First-principles data

formula & case & method & remark & result \\
\hline
a-Al$_{2}$O$_{3}$ with an OH site density of 7.2 sites/nm² & reaction Ru(cymene)(chd) → Ru(cymene)* + chd (Ru(cymene)(chd) = (1,3-cyclohexadiene)(p-cymene)ruthenium), A = 1.11 nm², P = 10 Pa & transition-state theory on r2SCAN+rVV10 & this method missed its lab check on sticking probabilities; a lower path may exist; crowded by its periodic images; includes a surface proton's move; one patch of a glass that a learned potential made; the products lie above the transition state; the saddle may be that of another motion; the slab has a lower form; with estimated vibrations & log10 of the forward prefactor in s⁻¹ at 250 °C, with the adsorbed state as the initial state 11.5; decadic logarithm of the rate coefficient in s⁻¹ for reaction out of the adsorbed state at 250 °C -2.4 \\
bare TiN(100) slab & reaction [C4H9S]* + Ru(EtCp)2 → EtCp* + [C4H9S]Ru(EtCp) (Ru(EtCp)2 = bis(ethylcyclopentadienyl)ruthenium) at a full inhibitor layer of butanethiol (bound by BuSH → C4H9S* + ½ H2; 5.6 per nm²), less one molecule per cell,, A = 1.78 nm², P = 10 Pa & transition-state theory on r2SCAN+rVV10 & not checked against measurements; from a constrained structure, not a true saddle; the reference layer relaxed to a lower form; with estimated vibrations & log10 of the forward prefactor in s⁻¹ at 250 °C, with the adsorbed state as the initial state 13.5; decadic logarithm of the rate coefficient in s⁻¹ for reaction out of the adsorbed state at 250 °C -31.8 \\
amorphous HfO2 with 6.7 OH per nm² & reaction Hf(NMe2)4 → HfC8H24N4(H)* (in which the surface's O-H bond parts, with what it took from the surface in brackets; Hf(NMe2)4 = tetrakis(dimethylamido)hafnium) at a full inhibitor layer of bis(dimethylamino)dimethylsilane (bound by SiMe2(NMe2)2 + H* → SiC4H12N* + C2H7N; 1.7 per nm²), less one molecule per cell,, 1.19 nm² cell, gas at 10 Pa & transition-state theory on r2SCAN+rVV10 & not checked against measurements; one patch of a glass that a learned potential made; other bonds change too; with estimated vibrations & log10 of the forward prefactor in s⁻¹ at 250 °C, with the adsorbed state as the initial state 9.9; decadic logarithm of the rate coefficient in s⁻¹ for reaction out of the adsorbed state at 250 °C 10.5 \\
a-SiO$_{2}$ with an OH site density of 4.1 sites/nm² & reaction O-[C3H9Si]* + WF6 → O-WF5* + [C3H9Si]F at a full inhibitor layer of (dimethylamino)trimethylsilane (bound by SiMe3(NMe2) + H* → SiC3H9* + C2H7N; 2.8 per nm²), less one molecule per cell,, A = 1.45 nm², P = 10 Pa & transition-state theory on r2SCAN+rVV10 & not checked against measurements; one patch of a glass that a learned potential made; the slab has a lower form; with estimated vibrations & log10 of the forward prefactor in s⁻¹ at 400 °C, with the adsorbed state as the initial state 11.5; decadic logarithm of the rate coefficient in s⁻¹ for reaction out of the adsorbed state at 400 °C -1.0 \\
amorphous WO$_{3}$ slab with a surface OH density of 4.1 per nm², modeling the native oxide on tungsten & reaction Ru(C6H6)(chd) → C12H13Ru* + H* (by C-H scission; Ru(C6H6)(chd) = (benzene)(1,3-cyclohexadiene)ruthenium), A = 1.46 nm², P = 10 Pa & transition-state theory on r2SCAN+rVV10 & this method missed its lab check on sticking probabilities; a lower path may exist; one patch of a glass that a learned potential made; with estimated vibrations & log10 of the forward prefactor in s⁻¹ at 250 °C, with the adsorbed state as the initial state 12.7; decadic logarithm of the rate coefficient in s⁻¹ for reaction out of the adsorbed state at 250 °C -0.7 \\
a-TiO$_{2}$ with an OH site density of 4.1 sites/nm² & reaction O-H* + MoO2Br2 → O-MoOBr2(OH)*, A = 1.46 nm², P = 10 Pa & transition-state theory on r2SCAN+rVV10 & this method missed its lab check on sticking probabilities; a higher saddle may lie on the way; an unconfirmed saddle; from a constrained structure, not a true saddle; one patch of a glass that a learned potential made; with estimated vibrations & log10 of the forward prefactor in s⁻¹ at 250 °C, with the adsorbed state as the initial state 12.9; decadic logarithm of the rate coefficient in s⁻¹ for reaction out of the adsorbed state at 250 °C 4.2 \\
bare Ru(0001) & reaction [C4H9S]* + Ru(EtCp)2 → EtCp* + [C4H9S]Ru(EtCp) (Ru(EtCp)2 = bis(ethylcyclopentadienyl)ruthenium) at a full inhibitor layer of butanethiol (bound by BuSH → C4H9S* + ½ H2; 5.7 per nm²), 1.57 nm² cell, gas at 10 Pa & transition-state theory on r2SCAN+rVV10 & not checked against measurements; from a constrained structure, not a true saddle; with estimated vibrations & log10 of the forward prefactor in s⁻¹ at 250 °C, with the adsorbed state as the initial state 12.8; decadic logarithm of the rate coefficient in s⁻¹ for reaction out of the adsorbed state at 250 °C -65.5 \\
β-Si$_{3}$N$_{4}$(0001) surface terminated with 6.0 OH nm⁻² and 6.0 NH nm⁻² & reaction O-[C4H12NSi]* + Hf(NMe2)4 → O-Hf(NMe2)3* + [C4H12NSi]NMe2 (Hf(NMe2)4 = tetrakis(dimethylamido)hafnium) at a full inhibitor layer of bis(dimethylamino)dimethylsilane (bound by SiMe2(NMe2)2 + H* → SiC4H12N* + C2H7N; 2.0 per nm²), less one molecule per cell,, A = 1.50 nm², P = 10 Pa & transition-state theory on r2SCAN+rVV10 & not checked against measurements; a structure isn't fully relaxed; an upper limit; from a constrained structure, not a true saddle; the slab has a lower form; the true top may be higher; with estimated vibrations & log10 of the forward prefactor in s⁻¹ at 250 °C, with the adsorbed state as the initial state 11.1; decadic logarithm of the rate coefficient in s⁻¹ for reaction out of the adsorbed state at 250 °C -6.9 \\